DFT results

Crystal; Space group; System; Functional; Remark; Result
fully OH-capped 4H-SiC(0001) surface, one OH per topmost Si; -; ordered monolayer of the aminosilane C11H19NSi (O-H* + R-SiMe2(NMe2) → O-SiMe2R* + HNMe2, R = benzyl), 2.04 molecules per nm², 1 per cell; rev-vdW-DF2; "this kind of calculation missed its lab check; on the hexagonally stacked one of this polytype's two terraces; such tilts were far too large"; tail-group tilt (from surface normal) 14 degrees
Mg3CdTe4; P-43m; Au on Cd's site, an ordered alloy, with chemical potentials relative to the elements of 0 eV for Au and 0 eV for Cd; r2SCAN+rVV10 with HSE06 band edges; not checked against measurements; "defect formation energy ΔHD,q (q = -1, EF = EV) 3.13 eV; E_form (EF at midgap) 1.75 eV"